Compound; Space group; Functional; Remark; Formation energy per atom [eV per atom]
Pt5Ag3; R-3m; hybrid DFT (HSE06); doubtful: it includes the strain energy of another functional's geometry; -0.06
NbWMoSi6; Fmm2; TM; -; -0.62